DFT results

## Zr3TiN4 [I4/mmm]
r2SCAN+SOC results
density of states within about 0.4 eV of the Fermi level: 0.385 states/eV per atom

## Cd2HgMgTe4 [R3m], (11-20) surface, t_film = 4.6 Å
HSE06 results
computed smallest direct gap: 2.672 eV

## Ag8Cu, thin film exposing the (100) face, ~9 Å thick ({731} of the parent cubic lattice), outermost Ag replaced by Pd
PBEsol results
work function: 4.64 eV

## Hf2N5TiZr2 [I4mm], (110) surface, t_film = 9.0 Å
HSE06 results
computed band gap: 0.00 eV

## Al6Co3PtRh2 [Amm2]
HISS results
remark: doubtful
net magnetic moment: 0.31 μB/atom

## ferroelectric LiNbO3 [R3c]
r2SCAN+rVV10 results
computed widest gap near the Fermi level: 3.998 eV
computed gap between filled and empty levels: 3.998 eV
measured: band gap = 4.0 eV (approximate)

## Ag2Ga2SSe3 [C2], aluminum replacing gallium (AlGa), 1/8 substitution
DD-RSH-CAM results
computed widest gap near the Fermi level: 2.178 eV
computed gap between filled and empty levels: 2.178 eV

## Al6GdY2Zn6 [Fmmm]
PBEsol+SOC results
net magnetic moment: 0.47 μB/atom

## GeIr2Mg4Si [P-6m2], gallium replacing germanium (GaGe), 1/4 substitution
r²SCAN results
lattice constant a: 4.220 Å
lattice constant c: 8.802 Å
mean distance from the doped site to its 3 nearest neighbours: 2.473 Å
change in volume per atom: 0.163 %

## CdBr2 [R-3m], sheet, 1 layer
HSE06+D3 results
electron affinity: 3.55 eV

## MoO6W [P4mm]
PET-OMAD-S (machine-learned potential) results
highest zone-centre vibration of the computed cell: 996.9 cm⁻¹

## AuBa2Sr6 [Fm-3m], (111) surface, t_film = 7.0 Å
HSE03 results
remark: doubtful: it includes the strain energy of another functional's geometry
surface energy: 0.29 J/m2

## FeNbO6Sr2 [P2_1/c]
HSE06 results
remark: not the ground state
computed widest gap near the Fermi level: 2.771 eV
computed gap between filled and empty levels: 2.771 eV
largest spin moment on one atom: 4.189 μB
measured: FeNbO6Sr2 (cubic double perovskite, Fm-3m): band gap = 2.06 eV

## Ba2LaO6Ta [R-3], strontium replacing tantalum (SrTa), 1/4 substitution
r²SCAN results
lattice constant a: 6.210 Å
lattice constant c: 15.02 Å
mean distance from the doped site to its 6 nearest neighbours: 2.369 Å
change in volume per atom: 3.239 %

## L12 Cu3Pd [Pm-3m], germanium replacing copper (GeCu), 1/24 substitution
r2SCAN+rVV10 results
density of states within about 0.4 eV of the Fermi level: 0.285 states/eV per atom

## BiCd2O6Y [R3]
mBJ results
remark: doubtful
computed widest gap near the Fermi level: 2.530 eV

## orthorhombic SiS2 [Ibam]
DD-RSH-CAM results
computed widest gap near the Fermi level: 5.147 eV
computed gap between filled and empty levels: 5.147 eV

## MgRhRuSi [F-43m], (110) surface, t_film = 10.5 Å
r2SCAN+SOC results
density of states within about 0.2 eV of the Fermi level: 0.433 states/eV per atom

## BiSb2ScSe6 [Cm]
rVV10 results
lowest optical phonon at the zone centre (negative if imaginary): 43.69 cm⁻¹

## Sr3Ag2 [R-3], neutral Ag vacancy, 30-atom cell, Ag-rich
PBEsol results
formation energy: 0.72 eV

## S2SeY4 [R-3m], (11-20) surface, t_film = 5.8 Å
r²SCAN results
work function: 2.73 eV

## C3GeSi3Sn [Amm2], (010) surface, t_film = 17.2 Å
PBEsol results
surface energy: 1.40 J/m2

## LaO6Sc2Y [Pmn2_1], neutral lanthanum vacancy (VLa), 40-atom supercell
HSE06 results
computed widest gap near the Fermi level: 4.092 eV
computed gap between filled and empty levels: 1.589 eV
net spin moment of the cell: 3 μB
largest spin moment on one atom: 0.797 μB

## Tl2CuAsO4 [P21], P substituting for As, 1 in 4
HSE06 results
computed widest gap near the Fermi level: 3.145 eV
computed gap between filled and empty levels: 3.145 eV

## Mn2Fe3Ge3 [R-3m]
r²SCAN results
computed band gap: 0.00 eV

## Al4AsP3 [Pmm2], lead replacing aluminum (PbAl) (next to 4 P), 1/16 substitution
LDA results
remark: doubtful: the moment doesn't fit the electron count, so bands are partly filled on this k-mesh
net spin moment of the cell: 0.723 μB
largest spin moment on one atom: 0.079 μB

## Hf2S3Se, neutral Se vacancy (site 2 of 2) in a sheet, 36-atom cell
PBEsol results
remark: doubtful
work function: 4.92 eV

## GaPtRh2Sc4 [R-3m], neutral scandium vacancy (VSc) (14-fold site), 32-atom supercell
r²SCAN results
density of states within about 0.4 eV of the Fermi level: 0.495 states/eV per atom

## RbS2Sc [R-3m], (11-20) surface, t_film = 9.5 Å
HSE06 results
electron affinity: 1.99 eV

## LaTiO3 [R-3c], Cl substituting for O, 1 in 18
r2SCAN+D3(BJ) results
density of states within about 0.4 eV of the Fermi level: 0.527 states/eV per atom

## TiAg4 [I4/m], (100) surface, 16.1 Å film
r2SCAN+SOC results
remark: doubtful: it includes the strain energy of another functional's geometry
surface energy: 1.64 J/m2

## Au6Co2Ga6Ni [R3]
HISS results
computed band gap: 0.00 eV